First-principles data

GGA-PBEsol predicts that perovskite-phase SrTiO3 with Na occupying 1 of the Sr sites and F occupying 1 of the O sites in 8 formula units (stress-free monoclinic cell (Cm), most stable ordering examined, a ≤ b ≤ c in pseudocubic notation, constant-strain values for one domain at 0 K) (remark: the same calculation in r2SCAN+rVV10 missed its lab check; functionals disagree over twofold along one direction; the cell is polar, so this may be a frozen ferroelectric's response; omits the quantum motion that keeps real SrTiO3 non-polar) has a lowest principal static dielectric constant of 80.7, a middle eigenvalue of ε_static of 159 and a static dielectric constant ε_s (largest principal component) of 176.

r2SCAN+rVV10 with PBEsol's Born charges and ε∞ predicts that SrTiO3 perovskite with 1 Sr on Ti sites and 1 oxygen vacancy per 8 f.u. (0 K clamped monodomain response, lowest-energy atomic arrangement found, zero-stress geometry in P1, axes a_pc ≤ b_pc ≤ c_pc) (remark: this method missed its lab check; the cell is polar, so this may be a frozen ferroelectric's response; omits the quantum motion that keeps real SrTiO3 non-polar) has a lowest principal static dielectric constant of 32.6, a middle eigenvalue of ε_static of 53.0 and a static dielectric constant ε_s (largest principal component) of 70.4.

LDA gives TiO2:Mg (rutile, 1 Mg_Ti + 1 V_O in 8 f.u.) (most energetically favorable configuration examined, (110) film with 0% biaxial misfit strain, symmetry Cm, ideal rutile parent-cell axes a ≤ b, constant-strain monodomain response at 0 K) (remark: the same calculation in r2SCAN+rVV10 missed its lab check; for one orientation of the dopants; the cell is polar, so this may be a frozen ferroelectric's response; undoped rutile TiO2 comes out much too soft) a lowest principal static dielectric constant of 60.9, a middle eigenvalue of ε_static of 62.4 and a static dielectric constant ε_s (largest principal component) of 88.2.

GGA-PBEsol predicts that rutile TiO2 with 1 Lu for Ti and 1 F for O in 8 formula units (lowest arrangement found, stress-free, space group Imm2, the ideal rutile cell's axes a ≤ b, single domain at 0 K and fixed strain) (remark: the same calculation in r2SCAN+rVV10 missed its lab check; undoped rutile TiO2 comes out much too soft) has a lowest principal static dielectric constant of 66.4, a middle eigenvalue of ε_static of 90.8 and a static dielectric constant ε_s (largest principal component) of 134.